Relaxed structures from a DFT study of these cases:
- Ca on Ga's site with added H near the interface of Al2O3 on GaN(0001)
- Ca on Ga's site near the interface of Al2O3 on GaN(0001)

They can include metastable forms and reference structures, such as a clean host or a free molecule. Learned potentials proposed many of the starting structures, and made any amorphous part.

A periodic cell (Al52CaGa74H5N75O79, charge +1, net moment 1 μB), relaxed in r2SCAN:
286
Lattice="11.4785 0 0 -0.4415 11.47 0 -0.3313 -0.3754 23.6772" pbc="T T T"
N 7.864 5.498 0.033
N 0.797 10.088 0.032
N 8.742 2.46 0.102
N 2.53 4.007 0.066
N 10.957 4.787 0.116
N 6.964 8.552 0.142
N 6.541 0.173 0.216
N 0.337 1.687 0.184
N 4.752 6.265 0.161
N 1.687 7.062 0.241
N 3.909 9.365 0.183
N 10.05 7.833 0.286
N 9.158 10.889 0.284
Ga 5.163 1.485 0.658
Ga 2.163 2.197 0.681
Ga 7.358 3.74 0.665
Ga 4.314 4.47 0.741
Ga 2.549 10.628 0.733
Ga 8.298 0.736 0.834
Ga 10.475 3.012 0.754
Ga 1.229 5.243 0.787
Ga 9.579 6.004 0.793
Ga 6.557 6.75 0.764
Ga 3.485 7.572 0.806
Ga 0.347 8.356 0.823
Ga 5.674 9.829 0.814
Ga 10.971 11.336 0.792
Ga 8.684 9.079 0.87
N 5.186 1.447 2.648
N 2.117 2.209 2.649
N 10.498 2.982 2.706
N 7.396 3.732 2.666
N 4.309 4.492 2.704
N 1.23 5.263 2.73
N 9.612 6.017 2.742
N 6.53 6.788 2.724
N 3.44 7.562 2.741
N 5.653 9.857 2.75
N 2.545 10.624 2.7
N 10.958 11.375 2.744
N 8.28 0.7 2.763
N 0.358 8.328 2.76
N 8.72 9.086 2.791
Ga 6.5 0.187 3.349
Ga 3.433 0.943 3.319
Ga 0.359 1.718 3.317
Ga 5.64 3.218 3.319
Ga 2.551 3.98 3.346
Ga 7.84 5.501 3.347
Ga 4.763 6.275 3.347
Ga 8.726 2.489 3.353
Ga 10.945 4.759 3.369
Ga 1.68 7.04 3.379
Ga 10.058 7.804 3.372
Ga 6.955 8.567 3.394
Ga 3.876 9.353 3.353
Ga 0.81 10.102 3.388
Ga 9.161 10.881 3.355
N 6.502 0.18 5.304
N 3.423 0.949 5.275
N 0.349 1.719 5.278
N 8.74 2.471 5.32
N 5.644 3.228 5.282
N 2.541 3.983 5.311
N 10.945 4.766 5.328
N 7.846 5.516 5.302
N 4.759 6.29 5.304
N 1.674 7.032 5.323
N 10.054 7.807 5.318
N 6.967 8.585 5.341
N 3.877 9.345 5.3
N 9.16 10.878 5.307
N 0.801 10.089 5.358
Ga 11.393 -0.086 5.803
Ga 8.261 0.682 5.929
Ga 5.179 1.456 5.934
Ga 10.507 2.993 5.946
Ga 7.402 3.741 5.938
Ga 4.316 4.502 5.913
Ga 6.527 6.792 5.938
Ga 3.432 7.567 5.943
Ga 2.109 2.202 5.951
Ga 1.231 5.26 5.981
Ga 9.602 6.03 5.953
Ga 0.34 8.279 5.987
Ga 8.745 9.086 5.951
Ga 5.633 9.863 5.951
Ga 2.588 10.638 5.962
H 10.404 0.891 7.438
N 11.089 0.216 7.772
N 8.245 0.687 7.904
N 5.184 1.486 7.884
N 2.111 2.198 7.932
N 10.496 2.999 7.933
N 7.405 3.745 7.891
N 4.315 4.519 7.863
N 9.57 6.006 7.906
N 6.533 6.807 7.888
N 3.421 7.576 7.901
N 0.303 8.168 7.898
N 8.769 9.073 7.918
N 5.657 9.872 7.905
N 2.673 10.682 7.865
N 1.225 5.23 7.96
Ga 6.472 0.208 8.539
Ga 8.71 2.474 8.54
Ga 5.635 3.25 8.496
Ga 2.59 3.983 8.539
Ga 4.76 6.306 8.482
Ga 6.974 8.594 8.506
Ga 3.872 9.372 8.523
Ga 3.461 0.934 8.573
Ga 10.896 4.785 8.568
Ga 7.825 5.521 8.552
Ga 1.668 7.038 8.563
Ga 10.063 7.743 8.579
Ga 9.038 10.841 8.601
Ga 0.379 1.83 8.662
Ca 0.661 10.21 8.678
N 5.628 3.253 10.424
N 4.78 6.321 10.409
N 7 8.659 10.443
N 6.478 0.244 10.496
N 8.733 2.447 10.477
N 2.605 3.967 10.508
N 7.81 5.525 10.52
N 3.842 9.374 10.487
N 9.217 10.871 10.527
N 3.389 0.909 10.55
N 0.349 1.649 10.633
N 10.875 4.747 10.552
N 1.694 7.024 10.573
N 10.072 7.737 10.552
Ga 1.228 5.203 11.011
Ga 5.641 9.91 11.048
N 0.793 9.995 11.017
Ga 10.454 2.952 11.15
Ga 7.381 3.718 11.054
Ga 4.382 4.558 11.07
Ga 6.511 6.861 11.068
Ga 3.489 7.58 11.093
Ga 8.779 9.083 11.113
Ga 8.252 0.677 11.178
Ga 5.147 1.526 11.168
Ga 2.148 2.216 11.232
Ga 9.523 6.003 11.285
Ga 2.611 10.62 11.318
Ga -0.146 -0.113 11.36
Ga 0.318 8.139 11.359
H 8.345 0.578 12.706
O 1.095 5.01 12.842
O 6.611 7.374 12.83
O 4.799 1.937 12.938
O 7.316 3.358 12.872
O 4.779 4.771 12.912
O 3.9 7.503 12.893
O 9.112 8.954 12.937
O 5.379 9.975 12.871
O 1.833 2.436 13.06
O 10.384 2.986 13.078
O 9.052 6.121 13.148
O -0.203 10.72 13.099
O 0.228 7.813 13.241
O 2.621 10.856 13.18
Al 5.602 3.305 13.749
Al 8.161 7.662 13.673
Al 0.493 3.575 13.803
Al 5.33 8.354 13.811
Al 8.714 2.898 13.896
Al 4.045 6.056 13.92
Al 0.853 6.333 13.984
Al 4.248 10.857 13.955
Al 10.58 9.146 14.148
Al 1.19 11.166 14.387
Al 2.833 2.415 14.555
O 8.635 1.318 14.743
O -0.288 5.196 14.84
O 2.454 6.17 14.765
Al 9.349 5.722 14.936
O 6.99 8.607 14.853
O 5.51 0.491 15.027
O 4.121 3.597 15.004
O 4.313 9.402 14.988
O 0.384 0.787 15.143
O 5.108 6.84 15.058
O 9.667 7.625 15.118
O 6.652 2.979 15.228
O 8.976 4.004 15.193
O 0.713 9.634 15.249
O 9.447 10.244 15.219
O 2.992 0.78 15.295
Al 10.12 0.505 15.385
O 1.348 3.146 15.365
Al 7.012 1.179 15.604
O 7.547 5.94 15.657
Al 7.964 9.636 15.953
Al 6.514 7.309 16.138
Al 7.461 4.22 16.298
Al 4.482 0.853 16.529
Al 2.442 6.499 16.508
Al 0.622 1.976 16.642
Al -0.141 5.07 16.648
O 7.252 11.094 16.556
Al 4.346 3.969 16.737
Al 4.092 9.159 16.678
O 10.318 1.459 16.838
O 0.75 6.532 16.845
O 2.605 8.223 16.832
Al 0.982 9.076 16.904
O 9.743 5.82 16.962
Al 9.624 7.604 17.05
O 7.974 8.267 17.089
O 6.146 1.443 17.218
O 3.817 2.383 17.308
O 5.925 4.533 17.371
O 3.225 5.217 17.419
O 5.338 8.043 17.355
O 10.767 8.905 17.441
O 0.012 3.561 17.517
O 3.981 10.754 17.464
O 8.503 3.822 17.779
Al 9.551 2.459 18.04
Al 7.144 0.366 18.086
O 1.492 1.374 18.101
O 1.558 9.847 18.475
Al 9.064 5.357 18.705
O 8.493 1.185 18.762
Al 3.337 2.335 19.01
O 9.698 7.217 19.001
Al 5.076 7.675 19.073
Al 10.273 9.312 19.125
Al 1.534 -0.022 19.2
Al 5.901 4.645 19.206
O 8.68 10.123 19.346
O 5.907 10.79 19.253
O -0.629 11.022 19.315
Al 0.317 3.465 19.39
O 2.144 3.673 19.358
O 10.714 4.961 19.447
Al 2.926 5.324 19.377
O 4.648 6.009 19.422
O 1.669 6.644 19.44
O 3.748 8.81 19.419
Al 4.093 10.651 19.367
O 10.562 2.199 19.505
O 3.397 0.603 19.594
Al 9.864 0.502 19.684
O 4.83 3.273 19.679
O 7.54 5.214 19.707
Al 1.944 8.445 19.655
Al -0.195 6.667 19.823
O 6.507 8.092 19.937
Al 7.116 9.687 19.868
O 0.114 8.501 20.081
O 1.584 -0.283 21.133
O 6.735 2.079 21.34
O 0.536 3.621 21.308
O 3.042 5.144 21.298
O 3.979 10.62 21.32
O 9.326 0.629 21.413
O 3.406 2.287 21.532
O 5.81 4.775 21.528
O 2.041 8.646 21.471
Al 5.251 2.941 21.561
O 8.964 3.858 21.574
O 10.787 6.318 21.558
O 7.244 9.759 21.636
Al 3.166 0.456 21.672
Al 7.607 5.134 21.652
O 8.026 6.922 21.724
O 4.831 7.643 21.735
O 10.026 9.265 21.734
Al 0.477 9.593 21.763
Al 8.35 2.133 21.892
Al 2.237 3.646 21.856
Al 10.609 4.518 21.913
Al 6.635 8.068 21.885
Al 4.48 5.898 21.977
Al 3.667 9.002 22.008
Al 9.632 7.528 22.139
Al 8.766 10.479 22.143
H -0.02 1.285 22.84
H 6.244 -0.233 22.872
H 1.352 6.715 22.898
N 3.096 0.512 23.641
N 5.262 2.867 23.64

A periodic cell (Al52CaGa74H5N75O79, charge +1, net moment 1 μB), relaxed in r2SCAN:
286
Lattice="11.4785 0 0 -0.4415 11.47 0 -0.3313 -0.3754 23.6772" pbc="T T T"
N 7.863 5.502 0.032
N 0.796 10.094 0.032
N 8.742 2.464 0.103
N 2.529 4.011 0.066
N 10.955 4.79 0.116
N 6.963 8.558 0.142
N 6.541 0.178 0.217
N 0.336 1.694 0.179
N 4.752 6.269 0.158
N 1.684 7.068 0.247
N 3.908 9.371 0.182
N 10.049 7.839 0.291
N 9.156 10.896 0.279
Ga 5.163 1.489 0.659
Ga 2.159 2.2 0.684
Ga 7.356 3.743 0.664
Ga 4.314 4.474 0.739
Ga 2.547 10.634 0.733
Ga 8.298 0.74 0.838
Ga 10.475 3.014 0.758
Ga 1.226 5.245 0.785
Ga 9.577 6.006 0.79
Ga 6.556 6.755 0.763
Ga 3.486 7.577 0.802
Ga 0.345 8.366 0.829
Ga 5.672 9.836 0.814
Ga 10.967 11.345 0.787
Ga 8.681 9.091 0.871
N 5.187 1.45 2.647
N 2.112 2.209 2.652
N 10.499 2.983 2.709
N 7.394 3.735 2.664
N 4.308 4.496 2.703
N 1.228 5.263 2.728
N 9.609 6.016 2.74
N 6.53 6.794 2.724
N 3.444 7.567 2.737
N 2.543 10.63 2.699
N 10.951 11.386 2.732
N 8.283 0.702 2.765
N 0.356 8.341 2.773
N 8.716 9.099 2.791
N 5.651 9.863 2.751
Ga 3.434 0.949 3.32
Ga 0.354 1.714 3.338
Ga 5.639 3.22 3.319
Ga 2.552 3.977 3.342
Ga 7.835 5.502 3.344
Ga 4.764 6.277 3.346
Ga 6.504 0.194 3.354
Ga 8.725 2.492 3.356
Ga 10.942 4.757 3.372
Ga 1.686 7.039 3.357
Ga 10.043 7.807 3.352
Ga 6.953 8.575 3.393
Ga 3.873 9.361 3.352
Ga 0.799 10.136 3.387
Ga 9.171 10.893 3.377
N 6.506 0.187 5.306
N 3.425 0.953 5.274
N 0.345 1.721 5.291
N 8.737 2.477 5.317
N 5.64 3.229 5.282
N 2.546 3.981 5.306
N 10.941 4.765 5.335
N 7.838 5.518 5.3
N 4.758 6.293 5.306
N 1.677 7.034 5.31
N 10.044 7.809 5.307
N 6.966 8.59 5.341
N 3.874 9.351 5.3
N 9.164 10.886 5.321
N 0.785 10.139 5.357
Ga 0.347 8.338 5.814
Ga 8.274 0.689 5.946
Ga 5.179 1.456 5.938
Ga 7.399 3.738 5.937
Ga 4.317 4.501 5.915
Ga 9.588 6.023 5.94
Ga 6.527 6.8 5.938
Ga 3.436 7.573 5.933
Ga 5.635 9.874 5.947
Ga 11.353 -0.039 5.973
Ga 2.103 2.197 5.957
Ga 10.502 2.976 5.965
Ga 1.238 5.245 5.96
Ga 8.742 9.102 5.953
Ga 2.583 10.649 5.962
H 0.02 6.98 7.447
N 0.251 7.911 7.789
N 11.265 0.026 7.879
N 8.241 0.692 7.903
N 5.17 1.477 7.888
N 2.091 2.185 7.927
N 10.495 2.989 7.931
N 7.399 3.74 7.89
N 4.308 4.518 7.866
N 9.573 6.004 7.913
N 6.546 6.818 7.891
N 3.442 7.582 7.901
N 8.765 9.108 7.921
N 5.662 9.881 7.901
N 2.673 10.66 7.863
N 1.228 5.22 7.958
Ga 6.483 0.218 8.543
Ga 8.722 2.46 8.523
Ga 5.629 3.24 8.496
Ga 2.581 3.942 8.536
Ga 4.784 6.297 8.483
Ga 6.976 8.621 8.511
Ga 3.899 9.386 8.528
Ga 3.431 0.922 8.568
Ga 0.319 1.694 8.589
Ga 10.891 4.745 8.586
Ga 7.816 5.506 8.551
Ga 1.788 6.952 8.625
Ga 9.919 7.751 8.64
Ga 9.146 10.93 8.552
Ca 0.728 9.961 8.675
N 5.623 3.256 10.425
N 4.779 6.324 10.41
N 6.995 8.665 10.448
N 6.467 0.253 10.501
N 3.382 0.911 10.547
N 8.729 2.456 10.468
N 2.6 3.97 10.504
N 7.809 5.529 10.519
N 3.84 9.378 10.49
N 9.203 10.891 10.521
N 0.335 1.653 10.616
N 10.872 4.753 10.561
N 1.698 7.031 10.587
N 10.065 7.756 10.569
Ga 7.379 3.715 11.049
Ga 1.223 5.193 11.023
N 0.789 9.993 11.018
Ga 10.455 2.94 11.138
Ga 4.377 4.558 11.069
Ga 6.513 6.866 11.071
Ga 3.506 7.591 11.111
Ga 8.764 9.124 11.123
Ga 5.64 9.922 11.054
Ga 8.251 0.685 11.17
Ga 5.132 1.531 11.172
Ga 2.119 2.211 11.206
Ga -0.148 -0.106 11.326
Ga 9.518 6 11.296
Ga 2.603 10.63 11.317
Ga 0.315 8.148 11.387
H 8.317 0.61 12.703
O 6.612 7.375 12.834
O 4.776 1.958 12.944
O 7.312 3.365 12.871
O 4.782 4.782 12.907
O 1.099 5.014 12.851
O 3.9 7.504 12.905
O 9.111 8.958 12.941
O 5.377 9.973 12.876
O 1.83 2.437 13.043
O 10.383 2.992 13.074
O -0.2 10.716 13.087
O 9.053 6.127 13.151
O 0.227 7.809 13.249
O 2.622 10.852 13.179
Al 5.603 3.317 13.747
Al 8.161 7.666 13.677
Al 0.497 3.565 13.796
Al 5.332 8.354 13.819
Al 8.716 2.901 13.889
Al 4.047 6.052 13.929
Al 0.853 6.33 13.998
Al 4.245 10.854 13.959
Al 10.577 9.156 14.152
Al 1.189 11.169 14.379
Al 2.849 2.416 14.525
O 8.634 1.326 14.746
O -0.29 5.196 14.844
O 2.456 6.174 14.771
Al 9.348 5.723 14.94
O 6.989 8.61 14.856
O 5.511 0.494 15.022
O 4.119 3.617 14.999
O 4.314 9.402 14.994
O 0.384 0.79 15.133
O 5.11 6.84 15.064
O 9.665 7.63 15.12
O 6.644 2.984 15.228
O 8.969 4.007 15.188
O 0.711 9.638 15.248
O 9.447 10.252 15.221
O 2.996 0.784 15.285
Al 10.121 0.514 15.383
O 1.36 3.143 15.352
Al 7.01 1.184 15.601
O 7.548 5.945 15.66
Al 7.963 9.641 15.954
Al 6.515 7.313 16.143
Al 7.458 4.223 16.296
Al 4.48 0.858 16.523
Al 2.443 6.507 16.512
Al 0.633 1.984 16.632
O 7.249 11.097 16.555
Al 4.343 3.976 16.734
Al -0.14 5.079 16.65
Al 4.093 9.164 16.684
O 10.327 1.47 16.833
O 0.748 6.547 16.837
O 2.606 8.229 16.836
Al 0.98 9.078 16.903
O 9.743 5.825 16.962
Al 9.622 7.609 17.051
O 7.973 8.273 17.091
O 6.145 1.447 17.215
O 3.818 2.389 17.303
O 5.923 4.539 17.371
O 3.222 5.222 17.422
O 5.338 8.048 17.359
O 10.764 8.911 17.44
O 0.027 3.57 17.513
O 3.98 10.762 17.464
O 8.504 3.826 17.776
Al 9.55 2.461 18.035
Al 7.142 0.37 18.083
O 1.497 1.378 18.097
O 1.556 9.851 18.474
Al 9.063 5.36 18.705
O 8.495 1.187 18.755
Al 3.336 2.338 19.004
O 9.697 7.221 19
Al 5.075 7.679 19.077
Al 10.273 9.319 19.125
Al 1.534 -0.017 19.198
Al 5.899 4.648 19.206
O 8.68 10.129 19.348
O 5.906 10.795 19.253
O -0.629 11.029 19.313
Al 0.317 3.47 19.387
O 2.145 3.676 19.36
O 10.714 4.966 19.445
Al 2.925 5.328 19.378
O 4.647 6.014 19.424
O 1.666 6.648 19.438
O 3.747 8.816 19.419
Al 4.093 10.657 19.368
O 10.562 2.205 19.499
O 3.396 0.609 19.594
Al 9.864 0.508 19.682
O 4.828 3.276 19.677
O 7.539 5.218 19.706
Al 1.943 8.45 19.655
Al -0.198 6.672 19.824
O 6.507 8.095 19.938
Al 7.116 9.691 19.867
O 0.113 8.505 20.08
O 1.584 -0.279 21.132
O 6.735 2.084 21.338
O 0.535 3.625 21.307
O 3.04 5.149 21.298
O 3.978 10.626 21.32
O 9.326 0.636 21.41
O 3.406 2.291 21.535
O 5.809 4.779 21.527
O 2.04 8.65 21.471
Al 5.249 2.944 21.561
O 8.963 3.862 21.573
O 10.785 6.322 21.559
O 7.241 9.765 21.635
Al 3.164 0.462 21.672
Al 7.606 5.138 21.651
O 8.026 6.926 21.725
O 4.83 7.648 21.734
O 10.026 9.269 21.735
Al 0.477 9.598 21.763
Al 8.349 2.138 21.893
Al 2.236 3.648 21.855
Al 10.608 4.521 21.913
Al 6.634 8.073 21.885
Al 4.479 5.902 21.975
Al 3.666 9.008 22.007
Al 9.632 7.533 22.143
Al 8.764 10.485 22.139
H -0.02 1.297 22.834
H 6.247 -0.227 22.873
H 1.345 6.723 22.904
N 3.094 0.517 23.641
N 5.262 2.871 23.639

A periodic cell (Al52CaGa74H5N75O79, charge +1, net moment 1 μB), relaxed in r2SCAN:
286
Lattice="11.4785 0 0 -0.4415 11.47 0 -0.3313 -0.3754 23.6772" pbc="T T T"
N 7.855 5.499 0.032
N 0.79 10.087 0.031
N 8.734 2.46 0.102
N 2.522 4.008 0.052
N 10.946 4.787 0.11
N 6.957 8.554 0.143
N 6.535 0.172 0.216
N 0.33 1.687 0.176
N 4.745 6.265 0.166
N 1.679 7.063 0.241
N 3.899 9.364 0.182
N 10.04 7.835 0.292
N 9.15 10.892 0.28
Ga 5.155 1.484 0.652
Ga 2.154 2.2 0.674
Ga 7.348 3.739 0.661
Ga 4.304 4.467 0.733
Ga 2.539 10.627 0.733
Ga 8.293 0.735 0.836
Ga 10.47 3.011 0.751
Ga 1.22 5.241 0.778
Ga 9.571 6.003 0.79
Ga 6.551 6.751 0.763
Ga 3.476 7.571 0.805
Ga 0.339 8.357 0.826
Ga 5.665 9.829 0.81
Ga 10.964 11.337 0.786
Ga 8.677 9.085 0.873
N 5.186 1.442 2.644
N 2.112 2.204 2.645
N 10.499 2.974 2.704
N 7.394 3.728 2.662
N 4.306 4.487 2.698
N 1.227 5.26 2.724
N 9.61 6.012 2.74
N 6.529 6.785 2.722
N 3.437 7.558 2.74
N 5.65 9.854 2.748
N 2.538 10.62 2.7
N 10.955 11.373 2.732
N 8.283 0.694 2.763
N 0.354 8.33 2.762
N 8.719 9.088 2.793
Ga 6.504 0.183 3.35
Ga 3.431 0.94 3.315
Ga 0.356 1.702 3.33
Ga 5.639 3.213 3.314
Ga 2.548 3.973 3.341
Ga 7.84 5.496 3.345
Ga 4.762 6.268 3.342
Ga 3.871 9.351 3.349
Ga 8.727 2.484 3.353
Ga 10.943 4.749 3.368
Ga 1.675 7.037 3.375
Ga 10.055 7.8 3.371
Ga 6.956 8.565 3.391
Ga 0.796 10.109 3.404
Ga 9.174 10.881 3.372
N 6.513 0.176 5.301
N 3.428 0.944 5.268
N 0.351 1.708 5.282
N 8.741 2.466 5.312
N 5.646 3.222 5.276
N 2.544 3.978 5.303
N 10.944 4.75 5.324
N 7.847 5.51 5.297
N 4.762 6.283 5.299
N 1.673 7.027 5.319
N 10.054 7.799 5.316
N 6.969 8.578 5.335
N 3.877 9.341 5.295
N 9.168 10.874 5.314
N 0.783 10.103 5.358
Ga 8.283 0.679 5.943
Ga 5.185 1.448 5.928
Ga 7.405 3.734 5.936
Ga 4.315 4.495 5.911
Ga 9.606 6.019 5.95
Ga 6.531 6.788 5.937
Ga 3.433 7.561 5.935
Ga 5.638 9.862 5.942
Ga 11.367 -0.061 5.96
Ga 2.105 2.195 5.952
Ga 10.508 2.966 5.961
Ga 1.227 5.251 5.973
Ga 0.339 8.293 5.983
Ga 8.748 9.087 5.955
Ga 2.571 10.634 5.953
N 2.723 10.669 7.845
N 11.249 0.058 7.855
N 8.261 0.677 7.897
N 5.203 1.474 7.875
N 2.103 2.18 7.923
N 10.504 2.984 7.924
N 7.416 3.733 7.886
N 4.319 4.503 7.859
N 1.233 5.205 7.946
N 9.579 5.986 7.9
N 6.546 6.801 7.885
N 3.435 7.559 7.891
N 0.313 8.121 7.884
N 8.781 9.083 7.913
N 5.678 9.861 7.891
Ga 6.502 0.193 8.534
Ga 8.737 2.448 8.524
Ga 5.649 3.238 8.491
Ga 2.59 3.948 8.535
Ga 4.776 6.289 8.48
Ga 1.687 6.999 8.545
Ga 7.005 8.594 8.506
Ga 3.908 9.35 8.507
Ga 9.163 10.894 8.549
Ga 3.467 0.928 8.55
Ga 0.329 1.704 8.599
Ga 10.908 4.757 8.568
Ga 7.835 5.507 8.552
Ga 10.062 7.737 8.557
Ca 0.779 10.102 8.806
N 5.64 3.243 10.417
N 4.793 6.305 10.405
N 7.016 8.647 10.441
N 6.493 0.234 10.484
N 3.408 0.905 10.527
N 8.746 2.438 10.465
N 2.618 3.94 10.501
N 10.883 4.735 10.548
N 7.812 5.513 10.518
N 1.716 6.983 10.548
N 10.063 7.719 10.529
N 3.88 9.352 10.463
N 9.236 10.869 10.517
N 0.35 1.623 10.626
Ga 7.396 3.701 11.047
Ga 1.241 5.168 11.004
Ga 5.669 9.903 11.048
Ga 10.47 2.93 11.14
Ga 4.389 4.542 11.064
Ga 6.52 6.855 11.075
Ga 3.502 7.567 11.079
Ga 8.792 9.092 11.098
N 0.845 9.944 11.116
Ga 8.274 0.664 11.165
Ga 5.167 1.517 11.155
Ga 2.136 2.189 11.213
Ga 9.521 5.987 11.282
Ga 0.309 8.048 11.309
Ga 2.695 10.625 11.286
Ga 11.314 -0.109 11.423
H 0.817 9.976 12.146
H 8.339 0.587 12.698
O 1.095 5.019 12.837
O 6.608 7.392 12.833
O 4.813 1.912 12.928
O 7.323 3.349 12.866
O 4.788 4.764 12.907
O 3.905 7.512 12.879
O 9.107 8.976 12.931
O 5.35 10.002 12.861
O 1.835 2.43 13.046
O 10.393 2.991 13.079
O 9.052 6.137 13.141
O 0.227 7.825 13.206
O -0.304 10.814 13.229
O 2.592 10.852 13.158
Al 5.607 3.29 13.741
Al 8.164 7.683 13.674
Al 0.504 3.584 13.795
Al 5.32 8.386 13.807
Al 8.723 2.901 13.898
Al 4.06 6.065 13.9
Al 0.857 6.356 13.97
Al 4.217 10.902 13.954
Al 10.553 9.213 14.157
Al 1.155 11.17 14.439
Al 2.831 2.404 14.541
O 2.466 6.173 14.74
O 8.653 1.325 14.755
O -0.277 5.226 14.845
Al 9.354 5.739 14.929
O 6.977 8.632 14.852
O 5.53 0.501 15.03
O 4.127 3.577 14.993
O 4.303 9.432 14.979
O 5.097 6.858 15.058
O 9.637 7.645 15.112
O 6.66 2.986 15.219
O 8.968 4.03 15.181
O 0.704 9.595 15.25
O 0.435 0.778 15.31
O 3.03 0.762 15.264
O 1.36 3.15 15.345
O 9.431 10.269 15.274
Al 10.15 0.53 15.42
Al 7.026 1.191 15.608
O 7.545 5.962 15.667
Al 7.939 9.659 15.964
Al 6.504 7.329 16.134
Al 7.449 4.241 16.282
Al 4.494 0.868 16.523
Al 2.478 6.529 16.473
O 7.227 11.109 16.576
Al 0.626 2.046 16.684
Al 4.323 3.97 16.726
Al -0.107 5.158 16.651
Al 4.104 9.192 16.671
O 10.296 1.577 16.835
O 0.76 6.673 16.765
O 2.649 8.234 16.833
Al 0.96 8.963 16.888
O 9.76 5.847 16.969
Al 9.587 7.625 17.044
O 7.946 8.287 17.097
O 6.144 1.477 17.22
O 3.794 2.384 17.298
O 5.902 4.54 17.355
O 3.191 5.219 17.401
O 5.338 8.066 17.354
O 10.736 8.907 17.444
O 0.127 3.667 17.523
O 3.992 10.777 17.472
O 8.481 3.859 17.773
Al 7.107 0.375 18.095
Al 9.464 2.468 18.064
O 1.494 1.439 18.172
O 1.534 9.826 18.455
Al 9.05 5.382 18.712
O 8.46 1.181 18.782
Al 3.286 2.326 18.994
O 9.67 7.223 19.015
Al 5.066 7.684 19.066
Al 10.269 9.334 19.118
Al 1.533 -0.031 19.19
Al 5.879 4.645 19.189
O 5.896 10.793 19.268
O -0.637 11.047 19.291
Al 0.31 3.485 19.381
O 2.145 3.694 19.399
Al 2.91 5.341 19.375
O 4.631 6.016 19.403
O 1.636 6.651 19.418
O 3.737 8.815 19.428
O 8.678 10.136 19.362
Al 4.086 10.652 19.376
O 10.529 2.234 19.481
O 10.686 4.971 19.471
O 3.387 0.594 19.596
Al 1.93 8.452 19.65
Al 9.858 0.518 19.685
O 4.813 3.27 19.668
O 7.516 5.219 19.706
Al -0.223 6.681 19.839
O 6.495 8.096 19.938
Al 7.112 9.688 19.868
O 0.095 8.513 20.086
O 1.573 -0.293 21.127
O 6.725 2.078 21.337
O 0.517 3.617 21.306
O 3.024 5.17 21.302
O 3.969 10.62 21.328
O 9.327 0.64 21.415
O 3.396 2.286 21.532
Al 5.236 2.939 21.543
O 5.791 4.775 21.53
O 2.029 8.637 21.469
O 8.945 3.862 21.573
Al 7.588 5.136 21.645
O 10.779 6.329 21.571
O 7.235 9.762 21.637
Al 3.153 0.456 21.668
O 8.014 6.923 21.725
O 4.824 7.643 21.738
O 10.017 9.269 21.744
Al 2.226 3.652 21.83
Al 0.467 9.588 21.764
Al 8.338 2.138 21.893
Al 10.593 4.522 21.901
Al 6.625 8.071 21.883
Al 4.469 5.901 21.983
Al 3.655 8.999 22.004
Al 9.617 7.534 22.145
Al 8.758 10.485 22.139
H -0.028 1.289 22.832
H 6.24 -0.233 22.872
H 1.344 6.718 22.898
N 3.086 0.51 23.639
N 5.255 2.865 23.636
